Compound, Symmetry, Method, Magnetic moment [Bohr magnetons per atom], measured
monoclinic FeGe, -, DFT (r2SCAN), 1.14, "FeGe (B20, P213): saturation moment per atom = 0.5 μB (bulk, field-saturated helimagnet)"
ZnMnF6, R-3, r2SCAN+U, 0.38, "saturation moment per atom = 0.359 μB (LiSbF6 type, 4.2 K, magnetization vs 1/H)"